{"formula": "Hf0.5Zr0.5O2/SiO2 on Si(001)", "case": "interstitial H (charge -1; 2.2 Å into the amorphous SiO2 from the SiO2/Hf0.5Zr0.5O2 interface nearest the channel's lower face; nearest its centre are H at 0.0 Å, Si at 1.4 Å and O at 2.4 Å) in a stack", "xc": "PBEsol on HSE06 geometries", "remark": "atoms' shifts narrowly missed their lab check; one small model of the interface", "initial-state contribution to the defect-induced O 1s binding-energy shift of an atom 3.5 Å from the defect's center [eV]": -0.24, "initial-state contribution to the defect-induced Si 2p binding-energy shift of an atom 3.6 Å from the defect's center [eV]": -0.64, "initial-state contribution to the defect-induced O 1s binding-energy shift of an atom 3.6 Å from the defect's center [eV]": -0.14, "initial-state contribution to the defect-induced Zr 3d binding-energy shift of an atom 3.7 Å from the defect's center [eV]": -0.90}
{"formula": "the reaction CH3CH2I* → C2H5* + I* on Ru(0001) precovered with 5.9 Cl per nm²", "case": "1.02 nm² cell", "xc": "rev-vdW-DF2", "remark": "this method missed its lab check on clean surfaces' barriers; any barrier to entering the layer is left out", "transition-state energy referenced to the vapor-phase reactant [eV]": -0.15}
{"formula": "the reaction SiH3Cl* → SiH3* + Cl* on Si-terminated PtSi(011) (axes b < a < c) precovered with 6.3 Cl per nm²", "case": "1.58 nm² cell", "xc": "harmonic transition-state theory on r2SCAN+rVV10//rev-vdW-DF2", "remark": "the same calculation in rev-vdW-DF2 missed its lab check on clean surfaces' barriers; the surface itself rearranges", "log10 of the forward rate coefficient in s⁻¹ at 200 °C": -9.5, "log10 of the forward rate coefficient in s⁻¹ at 300 °C": -5.9, "log10 of the forward rate coefficient in s⁻¹ at 400 °C": -3.3, "base-10 logarithm of the reaction probability per incident gas molecule at 300 °C, if not blocked by the layer": -19.4}
{"formula": "diamond-cubic germanium", "case": "defect pair of a bismuth substitutional and a carbon substitutional (BiGe–CGe), at the measured lattice, charge 0, C3v symmetry, atom: the defect's C, with 3 Ge and 1 Bi as neighbours", "xc": "r2SCAN", "remark": "the cell may be too small", "single-atom spring constant k_max along the stiffest direction with all other atoms clamped [eV/Å²]": 12.7, "on-site force constant along the intermediate principal axis (all other atoms fixed) [eV/Å²]": 12.6, "on-site force constant along the softest direction (all other atoms fixed) [eV/Å²]": 3.90}
{"formula": "CF2 adsorbed on α-quartz SiO2(0001) with 9.7 F per nm²", "case": "coverage 0.70 per nm², intact", "xc": "r2SCAN+rVV10", "remark": "not checked against measurements; at best metastable, as a reacted form is lower in r2SCAN+rVV10", "E_ads (negative for stable adsorption) [eV]": -0.25}
{"formula": "decomposition of adsorbed CNH into adsorbed NH and adsorbed C on Al/Cu-terminated θ-CuAl2(101)", "xc": "harmonic transition-state theory on optB88-vdW//rev-vdW-DF2", "remark": "the same calculation in rev-vdW-DF2 missed its lab check on barriers", "log10 of the forward rate coefficient in s⁻¹ at 200 °C": 3.7, "log10 of the forward rate coefficient in s⁻¹ at 300 °C": 5.4, "log10 of the forward rate coefficient in s⁻¹ at 400 °C": 6.5}
{"formula": "zincblende gallium monoarsenide", "sg": "F-43m, no. 216", "case": "iridium-on-gallium substitution (IrGa), charge +1, spin 1/2, about C3v symmetry, nucleus: Ga with 4 As at 2.44 to 2.48 Å, 4.08 Å from the atom with the most spin, mean of 3 alike", "xc": "DD-PBE0 on HSE06 geometries", "remark": "sensitive to the k-mesh", "spin-up minus spin-down electron count in the atom's Voronoi cell [electrons]": 0.033}
{"formula": "N-vacancy–2H complex near the interface of a Si3N4 overlayer on the polar Al0.25Ga0.75N faces", "case": "1.4 Å from interface 1 on the Al0.25Ga0.75N side, metal-face Al0.25Ga0.75N(0001) in contact with Si3N4", "xc": "HSE06", "remark": "one site in one model; shallow levels aren't counted; the passivant doesn't stay bonded at the defect; its depth differs with its charge", "preferred charge state in the p-type limit (Fermi level at the Al0.25Ga0.75N VBM) [e]": 3, "charge state with the lowest formation energy for EF at the CBM of Al0.25Ga0.75N [e]": -1}
{"formula": "In-Ga-Zn oxide (amorphous, 1:4:1 metal atomic ratio)", "case": "Zn atom (bonded to 4 O; 3.35 Å from the defect) at an O vacancy with one H 2.5 Å away (charge +1; as H on metal; the missing O was bonded to 3 Ga; the metals nearest to the vacant site are Ga at 1.8 Å, Ga at 2.2 Å, Ga at 2.3 Å, Zn at 2.8 Å and Ga at 3.1 Å)", "xc": "HSE06 on r2SCAN geometries", "remark": "such values missed their lab check; a learned potential made the glass", "⁶⁷Zn C_Q [MHz]": -29.3}
{"formula": "rutile tin(IV) oxide", "sg": "P42/mnm, no. 136", "case": "gold-on-tin substitution (AuSn), charge 0, spin 1/2, about C2h symmetry, nucleus: O with 1 Au at 2.02 Å and 2 Sn at 2.09 Å, 2.02 Å from the atom with the most spin, mean of 2 alike", "xc": "HSE06", "integrated p spin density inside the atomic PAW sphere [electrons]": 0.018}
{"formula": "gaseous W(CO)5(CNMe)", "case": "name: pentacarbonyl(methyl isocyanide)tungsten", "xc": "r2SCAN-D4//ωB97X-D3(BJ)", "remark": "not checked against measurements", "adiabatic electron affinity (optimised anion fragmented but still loosely held together) [eV]": 0.49, "vertical detachment energy (VDE) of the anion as a loosely bound fragment complex [eV]": 2.85}
{"formula": "I loss from SiH2I2* to give SiH2I* and I* on the Si-terminated (112) facet of tetragonal-phase MoSi2 already carrying 8.1 Cl adatoms per nm²", "case": "supercell area of 1.24 nm²", "xc": "harmonic transition-state theory on r2SCAN+rVV10//rev-vdW-DF2", "remark": "the same calculation in rev-vdW-DF2 missed its lab check on clean surfaces' barriers; the surface itself rearranges; the layer has a lower arrangement that the search missed; the layer rearranges into a higher form than its reference, and a lower one may exist; may include a further rebuilding of the surface; the barrier may be too low, as DFT didn't follow the whole path", "log10 of the forward rate coefficient in s⁻¹ at 200 °C": -13.0, "log10 of the forward rate coefficient in s⁻¹ at 300 °C": -8.5, "log10 of the forward rate coefficient in s⁻¹ at 400 °C": -5.3}
{"formula": "CrF3(01-12) at its fivefold site", "case": "reaction Cr* + 3 F* + 2 HCl(g) → Cr vacancy + CrFCl2(g) + 2 HF(g) at a top Cr atom (originally bonded to 5 F), 1.27 nm² supercell", "xc": "RPBE//r2SCAN+rVV10", "remark": "r2SCAN+rVV10 missed its lab check on which materials etch; includes a rearrangement of the surface", "energy change of the overall reaction per etched atom [eV]": 2.92}
{"formula": "interstitial N atom in the subsurface layers of the Al/Ru-terminated RuAl(110) slab", "case": "1.3 N atoms/nm², lowest-energy site 2.15–4.3 Å below the surface", "xc": "r2SCAN+rVV10 on rescaled rev-vdW-DF2 geometries", "remark": "the same calculation in rev-vdW-DF2 missed its lab check on pure metals; the slab may have a lower magnetic state", "nitrogen absorption energy (gas reference: NH3 minus 3/2 H2, negative for exothermic uptake) [eV]": 1.28, "relative energy (on-surface nitrogen taken as zero) [eV]": 1.29}
{"formula": "wurtzite ZnO", "sg": "P63mc", "case": "Ag on Zn's site next to interstitial Li, charge 0, atom: Ag with 4 O at 2.16 to 2.50 Å, 1 Li at 2.51 Å and 1 Zn at 2.79 Å, part of the defect", "xc": "HSE06 ΔSCF on r2SCAN geometries", "remark": "such values missed their lab check, which had only other elements", "Ag 3d XPS chemical shift vs. Ag on the Zn site (q = -1) [eV]": 1.13}
{"formula": "decomposition of adsorbed SiH4 to adsorbed SiH3 and adsorbed H on silicon-terminated C54 TiSi2(111) with 15.4 preadsorbed fluorine atoms per square nanometer", "case": "supercell area of 1.36 nm²", "xc": "rev-vdW-DF2", "remark": "this method missed its lab check on clean surfaces' barriers; the layer has a lower arrangement that the search missed; the surface itself rearranges; counts from the reactant's rearranged layer; may include a further rebuilding of the surface; the barrier may be too low, as DFT didn't follow the whole path", "transition-state energy referenced to the vapor-phase reactant [eV]": 1.09}
{"formula": "amorphous gallium-zinc oxide (5:1 Ga:Zn)", "case": "O atom (bonded to 1 Ga and 2 Zn; to 2 Ga and 2 Zn without the defect; 3.31 Å from the defect) at interstitial H (charge -1; as a hydroxyl; nearest metals Zn at 2.5 Å, Ga at 2.5 Å, Ga at 2.6 Å, Ga at 2.6 Å and Ga at 2.8 Å)", "xc": "r2SCAN", "remark": "not checked against measurements; a learned potential made the glass; metals trap two of the electrons; without the cell's charged background, about 0.2 eV higher per unit of positive charge; with the core hole its sign may differ", "initial-state oxygen 1s core-electron binding energy minus its mean value in the film without defects [eV]": 0.03, "defect-induced initial-state shift in the O 1s binding energy of the same atom [eV]": 0.13}
{"formula": "bare hexagonal La2O3(0001)", "case": "O atom (bonded to Ru, and to La of the surface; one of 3 alike) of intact adsorbed RuO4, coverage 0.83 per nm²", "xc": "r2SCAN on r2SCAN+rVV10 geometries", "remark": "a little less sure, as it converged slowly", "final-state Bader charge of O, including the core-hole charge [e]": -0.53, "increase in the adsorbate's Bader electron population with the core hole (an overestimate of the charge transfer)": 0.59}
{"formula": "SnS-type SiGeSe2 monolayer, SiSe side up and GeSe side down", "case": "in a form with the cell's two metals shifted opposite ways, on the polar form's lattice", "xc": "r2SCAN", "remark": "not checked against measurements; the gap closes away from the polar form, so it's sensitive to the k-mesh", "ΔE vs. the polar structure [meV per 4-atom cell]": 288.36}
{"formula": "In-Ga-Zn oxide (amorphous, 1:1:2 metal atomic ratio)", "case": "Ga atom (neighbours O at 1.81, 1.82 and 1.86 Å; nearest metal Ga at 2.85 Å; 1.35 Å from the defect) at an O vacancy with one H 3.4 Å away (charge 0; as H on metal; the missing O was bonded to 2 Ga and 1 Zn; the metals nearest to the vacant site are Ga at 1.3 Å, Ga at 2.0 Å, Zn at 2.6 Å, Zn at 3.1 Å and Zn at 3.4 Å)", "xc": "r2SCAN", "remark": "a learned potential made the glass; this form is never the stable one in HSE06", "s contribution to the local spin moment in the PAW sphere [electrons]": 0.020, "p component of the local spin magnetization in the PAW sphere [electrons]": 0.054, "d-projected spin population within the atomic PAW sphere [electrons]": 0.017}
{"formula": "C on Ga's site with added H near the interface of Al2O3 on GaN(0001)", "case": "Al2O3/GaN interface 1, gallium-polar (0001) orientation of the GaN, 5.9 Å into the GaN", "xc": "r2SCAN", "remark": "one site in one model; a metastable level in HSE06; the passivant doesn't stay bonded at the defect; the same calculation in HSE06 missed its lab check", "thermodynamic charge transition level ε(+2/+1) referenced to the GaN valence band maximum [eV]": 1.61, "thermodynamic charge transition level ε(+1/0) referenced to the GaN valence band maximum [eV]": 1.63}
{"formula": "BN", "sg": "F-43m", "case": "Rh on B's site", "xc": "DD-RSH-CAM", "full width at half maximum of the emission band at 300 K for hole capture at charge -1 [eV]": 0.58}
{"formula": "single Ag adatom at a close-packed step of Au(100)", "xc": "transition-state theory on RPBE with r2SCAN+rVV10's prefactor", "remark": "the same calculation in r2SCAN+rVV10 missed its lab check on barriers", "periphery-diffusion hopping rate per path along the foot of the step at 25 °C [s⁻¹]": 9.9e+07, "periphery-diffusion hopping rate per path along the foot of the step at 100 °C [s⁻¹]": 7.9e+08, "periphery-diffusion hopping rate per path along the foot of the step at 250 °C [s⁻¹]": 8.3e+09, "periphery-diffusion hopping rate per path along the foot of the step at 400 °C [s⁻¹]": 3.1e+10}
{"formula": "reaction Ir(MeCp)(chd)* → Ir(cyclo[C(CH2)CHCHCHCH])(chd)* + H* on Ir(211) precovered with 7.7 CO per nm²", "case": "1.82 nm² cell, chd: 1,3-cyclohexadiene", "xc": "optB88-vdW//rev-vdW-DF2", "remark": "the same calculation in rev-vdW-DF2 missed its lab check on clean surfaces' barriers; an adsorbate's ring lies on the surface, and has nearly left its metal", "ETS − EIS, with the adsorbed reactant as initial state [eV]": 0.61}